Simulation summary

hybrid DFT (HSE06) run on monoclinic YCrI6 (space group C2, #5) finished: calculated band gap energy Eg of the free-standing monolayer = 2.17 eV